r²SCAN predicts that In5As3Se3 (space group P31m) has a ΔE_f of -0.50 eV/atom. r²SCAN predicts that BeGeN2 (space group C222) has an average volume per atom of 9.2 A^3/atom. r²SCAN+rVV10 gives Hg8Bi (space group P-1) a theoretical E_g of 0.00 eV. HSE predicts that NaAlTe2 (space group #122) has a theoretical smallest direct gap of 3.09 eV and a theoretical E_g (with SOC) of 2.91 eV. r²SCAN gives LiNb8Rh23 (space group #123) a D_calc of 11.22 g/cm^3, a ΔE vs. competing phases of 34 meV atom⁻¹, a cohesive energy (E_coh) of 6.10 eV/atom and a D(E_F) of 0.66 per eV per atom. r²SCAN predicts that TaWNi6 (space group Pmm2) has a D_calc of 12.64 g/cm^3, a ΔE vs. competing phases of -2 meV atom⁻¹, a cohesive energy (E_coh) of 5.69 eV/atom and a D(E_F) of 0.56 per eV per atom. HSE predicts that Sr7LaBi16O48 (space group #162) (remark: with spin-orbit coupling) has a ΔE vs. competing phases of 44 meV atom⁻¹. HSE predicts that Ba3Ta2O8 (space group #166) has a theoretical smallest direct gap of 6.10 eV, a theoretical E_g (with SOC) of 6.04 eV, a D_calc of 6.54 g/cm^3 and a ΔE vs. competing phases of 42 meV atom⁻¹.